Simulation summary

According to PBEsol, orthorhombic YCuSnS₃ in Ama2 has an average volume per atom of 21 Å3/atom.

According to PET-MAD-S 1.6 (machine-learned potential), trigonal NaLiMgTe₂ in P3m1 has an average volume per atom of 28 Å3/atom.

At the r²SCAN level, orthorhombic Ni₂AuIn₃ in Cmmm shows an average volume per atom of 19 Å3/atom.

At the PET-OMat-S (machine-learned potential) level, Ba2Cu2ZnO2Se2 in I4/mmm shows an average volume per atom of 19 Å3/atom.

At the PBEsol level, orthorhombic Sc₂AlN₃ in Immm (+1.2% uniaxial strain along [010]) shows an average volume per atom of 10 Å3/atom.

At the PBEsol level, orthorhombic ordered Hg₀.₂₅Zn₀.₇₅Se₀.₂₅S₀.₇₅ in Pmm2 shows an average volume per atom of 21 Å3/atom.

According to HSE06+D3(BJ), monoclinic Cu₂VTeS₃ in Cm has an average volume per atom of 20 Å3/atom.

At the AM05 level, cubic NbPtNi₄ in F4̄3m shows an average volume per atom of 12 Å3/atom.

According to ωB97X, triclinic LiCuZnSnS₂Se₂ in P1 (remark: doubtful: the cell isn't fully relaxed) has an average volume per atom of 22 Å3/atom.

At the r2SCAN+rVV10 level, Cd3Pb2STe4 in R3m shows an average volume per atom of 36 Å3/atom.

According to HISS, monoclinic NiCu₅ in P2/m has an average volume per atom of 12 Å3/atom.

According to rVV10, rhombohedral YZnNS in R3̄m has an average volume per atom of 18 Å3/atom.